Q: What does r2SCAN+rVV10 with HSE06 band edges give for a film of P2₁/m hafnium trisulfide (001) on Fm3̄m lithium fluoride (100)?
A: The valence band step from the substrate to the film is 2.80 eV and the conduction band step from the substrate to the film is -7.11 eV.

Task: estimate the r2SCAN with hybrid band edges result for amorphous B2Ca2O5 on 4H-SiC (remark: a learned potential made the glass).
Answer: valence band step from the insulator to the semiconductor 3.14 eV

Q: What does HSE06 + spin-orbit coupling give for InAs₁₋ₓPₓ (x = 0.5)/In₀.₁₈₇₅Al₀.₈₁₂₅As₀.₈₁₂₅P₀.₁₈₇₅ on a (001) InP substrate?
A: The conduction band step from the first layer to the second layer is 0.634 eV, the valence band step from the second layer to the first layer is 0.225 eV, the theoretical band gap of the first layer is 0.834 eV and the theoretical band gap of the second layer is 1.69 eV.

Q: What does r2SCAN+rVV10 give for F-43m ZnS(110) on Pnma GdGaO3(100)?
A: The W_sep is 1.30 J/m², the shortest nearest-neighbour distance across the interface is 2.02 Å and the interfacial dipole is 1.19 eV.